First-principles data

We ran optPBE-vdW on RuCuBi2O6 (space group R3) (at 4 GPa) (remark: not the ground state) and found that its volume is 12.6 Å³/atom.
When α-tantalum hemicarbide (space group P-3m1) (+1.6% biaxial strain in the (11-20) plane) is calculated with DFT (PBEsol), the density of states within about 0.2 eV of the Fermi level is 0.238 states/eV per atom, the energy relative to the unstrained cell is 11.70 meV/atom and the mean in-plane stress, positive in tension is 8.319 GPa.
When Hf2TiSSe5 (space group Cm) (at 1.5 GPa) is calculated with r2SCAN+D3(BJ), the lattice constant a is 13.45 Å, the lattice constant b is 3.643 Å, the lattice constant c is 8.664 Å, the density is 6.750 g/cm³, the mean distance to the nearest neighbour is 2.559 Å and the shortest distance from Se to its first shell of neighbours is 2.547 Å.
When rhombohedral BaMg8As6 (space group R-3) is calculated with DFT (LDA), the electron effective mass is 0.08 m_e.